[HSE] Cd4Hg3S6Se (P1), substitutional Sb impurity at the S site (Sb_S) (site 6 of 6), 1 in 12 (remark: doubtful: the moment doesn't fit the electron count, so bands are partly filled on this k-mesh): theoretical maximum gap around the Fermi energy = 0.331 eV, theoretical occupied-unoccupied gap = 0.000 eV, net μ_spin per cell = 0.500 μ_B, largest on-site spin moment = 0.167 μ_B
[r2SCAN+rVV10] GeAs2Te4 (R-3m), substitutional Sb impurity at the As site (Sb_As), 1 in 8: theoretical maximum gap around the Fermi energy = 0.324 eV, theoretical occupied-unoccupied gap = 0.324 eV
[HISS] Y2Si2O7 (P21/m), Sb substituting for Si (site 1 of 2), 1 in 8: theoretical maximum gap around the Fermi energy = 2.903 eV, theoretical occupied-unoccupied gap = 2.646 eV, net μ_spin per cell = 1 μ_B, largest on-site spin moment = 0.165 μ_B
[DD-r2SCANH] Cs3H2Br (P-3m1): theoretical maximum gap around the Fermi energy = 5.123 eV, theoretical occupied-unoccupied gap = 5.123 eV